At the r2SCAN level, Sr2IrGa2 in C2/m shows an average DOS within approximately ±0.2 eV of the Fermi level of 0.589 states/eV per atom. At the LAK level, gamma′-Pt₃Al (+1.6% biaxial strain parallel to (110)) shows an average DOS within approximately ±0.2 eV of the Fermi level of 0.700 states/eV per atom, a mean Fermi velocity ⟨v_F⟩ of 3.861 10⁵ m/s, an energy relative to the unstrained structure of 8.220 meV atom⁻¹ and a mean in-plane stress (negative in compression) of 5.336 GPa. At the optB86b-vdW level, PuIr₂Si₂ in No. 129 (under uniaxial strain of +2.25% in the [110] direction) (remark: not the ground state) shows an average DOS within approximately ±0.2 eV of the Fermi level of 1.968 states/eV per atom, a degree of spin polarisation around E_F of 75.84 % and a maximum site-projected spin moment of 4.898 μ_B. At the PBEsol level, Mg₂Fe₂Ge₂N in No. 12 (+1% biaxial strain parallel to (010)) shows an average DOS within approximately ±0.2 eV of the Fermi level of 0.523 states/eV per atom. According to r2SCAN, Mg₂Sc₆O in No. 225 (-1.2% biaxial strain parallel to (001)) has an average DOS within approximately ±0.2 eV of the Fermi level of 0.943 states/eV per atom, an energy relative to the unstrained structure of 1.995 meV atom⁻¹ and a mean in-plane stress (negative in compression) of -1.328 GPa. According to LDA, MoMn2AlB4 in Pmmm has an average DOS within approximately ±0.2 eV of the Fermi level of 0.555 states/eV per atom, a degree of spin polarisation around E_F of 26.32 % and a maximum site-projected spin moment of 0.919 μ_B. According to vdW-DF-cx, BaYCu₂Sn₂ in No. 164 (cell parameters taken from BaYCu₂Pb₂) has an average DOS within approximately ±0.2 eV of the Fermi level of 0.447 states/eV per atom. According to WC, CaYB₂Se₆ in No. 148 (remark: doubtful: the average over energy may be far from the value at the Fermi level itself, and can even change the other way) has an average DOS within approximately ±0.2 eV of the Fermi level of 0.700 states/eV per atom. According to PBEsol, Ni₂CuAl₅ in No. 3 (cell parameters taken from Ni₂AgAl₅) has an average DOS within approximately ±0.2 eV of the Fermi level of 0.345 states/eV per atom. According to LDA, ZrAl3-type Pd₃In (under uniaxial strain of +1% in the [001] direction) (remark: doubtful: the average over energy may be far from the value at the Fermi level itself, and can even change the other way) has an average DOS within approximately ±0.2 eV of the Fermi level of 0.513 states/eV per atom. According to PBEsol, FeIr₃Ni₂ in No. 65 has an average DOS within approximately ±0.2 eV of the Fermi level of 1.129 states/eV per atom, a degree of spin polarisation around E_F of 0.78 %, an arithmetic mean of the Voigt and Reuss shear moduli of 153.7 GPa, a VRH Young's modulus of 393.0 GPa, a maximum site-projected spin moment of 2.205 μ_B and a Poisson's ratio ν_H in the Hill approximation of 0.278. According to r2SCAN+rVV10, Zr₂O in No. 164 (cell parameters taken from Ti₂O) has an average DOS within approximately ±0.2 eV of the Fermi level of 0.438 states/eV per atom and a mean Fermi velocity ⟨v_F⟩ of 4.261 10⁵ m/s. At the AM05 level, ZrNi₂Cd₅ in No. 139 (cell parameters taken from ZrNi₂Al₅) shows an average DOS within approximately ±0.2 eV of the Fermi level of 0.626 states/eV per atom. At the PBEsol level, CrFe2Ni5 in I4/mmm (remark: doubtful) shows an average DOS within approximately ±0.2 eV of the Fermi level of 0.876 states/eV per atom, a degree of spin polarisation around E_F of -62.86 %, an arithmetic mean of the Voigt and Reuss shear moduli of 110.5 GPa, a VRH Young's modulus of 282.6 GPa, a C11 of 378.3 GPa and a C12 of 77.36 GPa. According to WC, MnP-type NiSi ([001]–[100] shear strain: +5.4%) has an average DOS within approximately ±0.2 eV of the Fermi level of 0.278 states/eV per atom. At the PBEsol level, Au₂MnSiSe₄ in No. 121 shows an average DOS within approximately ±0.2 eV of the Fermi level of 0.069 states/eV per atom, a degree of spin polarisation around E_F of 56.94 % and a maximum site-projected spin moment of 4.062 μ_B.